Computed values

| compound | symmetry | system | theory | calculated lowest direct band-gap energy E_dir [eV] |
|---|---|---|---|---|
| GeSi2N4 | P21/m | (010) surface, 4.5 Å film | HSE06@PBE | 1.889 |